According to DFT (r2SCAN), the (10-10) surface plane of ZrTa2GaC2 (#194) has a surface energy per unit area of 2.04 J m-2. According to r²SCAN+rVV10, orthorhombic perovskite-structured NaTaO3(120) covered by Ir(111) (remark: this method failed a lab check: a work of adhesion's change between two substrates) has an interfacial work of separation of 0.840 J m-2, an effective work of adhesion min(W_sep, 2γ_metal) of 0.836 J m-2 and a contact angle of 135 degrees. According to r²SCAN+rVV10, cubic ZnS(110) with an anti-ThCr2Si2-type Gd2BiO2(103) overlayer, fit 2 has a minimum distance across the interface d_min of 2.02 Å and an interfacial dipole shift of -0.794 eV. According to r²SCAN+rVV10 with HSE06 band edges, cubic GaP(110) with a hexagonal GaN(11-20) overlayer, fit 2 has a band offset VBM(GaN) − VBM(GaP) of -1.19 eV and a band offset CBM(GaN) − CBM(GaP) of -0.207 eV. At the r²SCAN+rVV10 level, zinc-blende BeTe(110) with a tetragonal InGaP2(112) [zincblende (110)] overlayer shows an interfacial work of separation of 1.52 J m-2, a minimum distance across the interface d_min of 2.13 Å and an interfacial dipole shift of 0.0233 eV. At the DFT (r2SCAN) level, ThPa3Hf2Si2N4 (#119) shows an epitaxial strain on diamond(001) (best symmetry-preserving lattice match) of 1.0 %, a minimal coincident interface area with diamond(001) within 2% mismatch of 13 Å², a misfit strain ε on the diamond(001) substrate (optimal simple match with symmetry preserved) of 1.0 % and a film strain on (001) diamond in the best-matching simple epitaxial relationship of 1.0 %. At the r²SCAN+rVV10 level, Ti4GaC5 (#156) (partner: Ru(0001), face: (0 0 1)) shows an interfacial adhesion work W_adh with Ru(0001) at the r²SCAN+rVV10 level of 4.23 J m-2 and a wetting ratio with the ruthenium (0001) surface calculated using r2SCAN with the rVV10 van der Waals correction of 0.66. At the r²SCAN with HSE06 band edges level, HfW on amorphous SiO2 (remark: a learned potential made the glass; doubtful) shows a Schottky barrier to the valence band of 5.34 eV. According to r²SCAN+rVV10, I4/mcm Zr2Si(101) on Fm-3m NaF(100), fit 2 (remark: this method failed a lab check: work of separation) has an interfacial work of separation of 0.744 J m-2. According to DFT (r2SCAN), V2W2Re (#139) has an average volume per atom of 14.5 Å³/atom. At the r²SCAN+rVV10 level, hexagonal GaN(10-10) with a tetragonal TaAs(101) overlayer, fit 2 shows a minimum distance across the interface d_min of 1.99 Å and an interfacial dipole shift of 0.253 eV. According to r²SCAN+rVV10, Fm-3m Ag(111) on F-43m SiC(110) has a minimum distance across the interface d_min of 2.26 Å and an interfacial dipole shift of -0.617 eV. At the DFT (r2SCAN) level, Ta4Ni2O (#227) shows an average volume per atom of 13.7 Å³/atom. According to r²SCAN+rVV10 with HSE06 band edges, rhombohedral ZnPtF6(01-12) with a tetragonal ZnF2(101) overlayer has a band offset VBM(ZnF2) − VBM(ZnPtF6) of -0.763 eV and a band offset CBM(ZnF2) − CBM(ZnPtF6) of 1.12 eV. According to r²SCAN+rVV10 with HSE06 band edges, Fm-3m SrO(100) on Pm-3m SrZrO3(100) has a band offset VBM(SrO) − VBM(SrZrO3) of -0.932 eV and a band offset CBM(SrO) − CBM(SrZrO3) of -1.01 eV. At the DFT (LDA) level, the (130) surface plane of ZrNi3Be2 (#65) (treated as non-magnetic) shows a surface energy per unit area of 2.62 J m-2.